{"formula": "HgNp(PO4)2", "sg": "C2/m", "xc": "r²SCAN+U", "net magnetic moment μ [μ_B/atom]": 0.2}
{"formula": "ZnCuPdSr", "sg": "R3m, rhombohedral", "xc": "DFT-r2SCAN", "ΔEf [eV/atom]": -0.4}